Simulation summary

## (101) surface of α-cristobalite SiO2 with a single-silanol density of 4.9 nm⁻², N atom (in C6H19HfN4; bonded to 2 H and N, and to Si of the surface) of the adsorbed product of the step O-Hf(NEtMe)3* + N2H4 → O-Hf(NEtMe)2(NHNH2)* + HNEtMe (earlier: Hf(NEtMe)4 binds at O-H and loses NEtMe as HNEtMe), θ = 0.61 nm⁻²
r2SCAN ΔSCF on r2SCAN+rVV10 geometries results
remark: its lab check passed, but had no case like this; the product may have lower forms
core-level N 1s binding energy (from the vacuum level of the adsorbate-free surface, calibrated to one measured line): 406.57 eV

## Si(100)-(2×1), with one NH2 and one H on each dimer, and every NH2 on the same side of the row, N atom (in C9H24HfN3; bonded to 2 C and Hf; one of 3 alike) of the adsorbed product of the step N-H* + Hf(NEtMe)4 → N-Hf(NEtMe)3* + HNEtMe, coverage 0.85 per nm²
HSE06 ΔSCF on r2SCAN+rVV10 geometries results
remark: its lab check passed, but had no case like this; the product may have lower forms
core-level N 1s binding energy (from the vacuum level of the adsorbate-free surface, calibrated to one measured line): 401.49 eV

## clean Rh(111), N atom (in N2; bonded to N, and to Rh of the surface) of reacted N2O (split into N2 (on Rh) and O (on Rh)), θ = 1.01 nm⁻²
r2SCAN ΔSCF on r2SCAN+rVV10 geometries results
remark: other products may be lower
core-level N 1s binding energy (from the Fermi level, calibrated to one measured line): 400.51 eV

## NH2/NH-terminated β-Si3N4(0001) with 6.0 NH2 nm⁻² and 6.0 NH nm⁻², surface N atom (bonded to 2 Si, and to Al of the adsorbate; 1.5 Å below the adsorbate-free surface's top heavy atom) beside the adsorbed product of the step N-AlMeCl* + NH3 → N-AlCl(NH2)* + CH4 (earlier: AlMe2Cl monomer binds at N-H and loses Me as CH4), θ = 0.67 nm⁻²
PBEsol ΔSCF on r2SCAN+rVV10 geometries results
remark: its lab check passed, but had no case like this; the product may have lower forms
core-level N 1s binding energy (from the vacuum level of the adsorbate-free surface, calibrated to one measured line): 400.09 eV
core-level N 1s binding-energy shift (relative to the substrate's own line): -0.46 eV